Computed values

PBE0-D3(BJ) on r2SCAN+rVV10 geometries gives one HF molecule in amorphous phase of As2Se3 (remark: not checked against measurements; a learned potential made the glass) a median lowest-site insertion energy E_ins (5 cells, free-gas reference, negative = bound) of -0.45 eV.
r2SCAN on r2SCAN+rVV10 geometries predicts that one Kr atom in amorphous phase of MgSiO3 (remark: not checked against measurements; a learned potential made the glass; in some cells counted from a lower form of the glass) has a median lowest-site insertion energy E_ins (5 cells, free-gas reference, negative = bound) of 0.98 eV.
rev-vdW-DF2 on r2SCAN+rVV10 geometries predicts that one Ne atom in amorphous phase of Y2Si2O7 (remark: not checked against measurements; a learned potential made the glass) has a median lowest-site insertion energy E_ins (5 cells, free-gas reference, negative = bound) of 0.13 eV.
r2SCAN on r2SCAN+rVV10 geometries predicts that one NH3 molecule in Si44O66 model of amorphous SiOₓ with x = 1.5 (remark: not checked against measurements; the glass is a bond-switching model) has a median lowest-site insertion energy E_ins (5 cells, free-gas reference, negative = bound) of -0.45 eV.
r2SCAN on r2SCAN+rVV10 geometries gives one Ar atom in silicon-rich amorphous SiN:H network in which H makes up 13% of the atoms (Si52N56H16 cell) (remark: not checked against measurements; the glass is a bond-switching model) a median lowest-site insertion energy E_ins (5 cells, free-gas reference, negative = bound) of 0.25 eV.
r2SCAN+rVV10 predicts that one H2 molecule in amorphous phase of Hf2Si2O5N2 (remark: not checked against measurements; a learned potential made the glass) has a median lowest-site insertion energy E_ins (5 cells, free-gas reference, negative = bound) of -0.11 eV and an energy of solution from the free gas into the most stable site, zero-point energy included (negative if bound, median of 5 simulation cells) of 0.04 eV.
rev-vdW-DF2 on r2SCAN+rVV10 geometries predicts that one HCl molecule in amorphous phase of GeS2 (remark: not checked against measurements; a learned potential made the glass; for the intact gas, which may also react with the glass) has a median lowest-site insertion energy E_ins (5 cells, free-gas reference, negative = bound) of -0.45 eV.
PBE0-D3(BJ) on r2SCAN+rVV10 geometries gives one Ar atom in amorphous phase of Ga2O3 (remark: not checked against measurements; a learned potential made the glass) a median lowest-site insertion energy E_ins (5 cells, free-gas reference, negative = bound) of 1.09 eV.
rev-vdW-DF2 on r2SCAN+rVV10 geometries gives one Ne atom in amorphous phase of LaAlO3 (remark: not checked against measurements; a learned potential made the glass; in some cells a structure isn't fully relaxed, or a lower site may be missing) a median lowest-site insertion energy E_ins (5 cells, free-gas reference, negative = bound) of 0.45 eV.
r2SCAN on r2SCAN+rVV10 geometries gives one Xe atom in amorphous phase of GeSe2 (remark: not checked against measurements; a learned potential made the glass; in some cells counted from a lower form of the glass) a median lowest-site insertion energy E_ins (5 cells, free-gas reference, negative = bound) of 0.18 eV.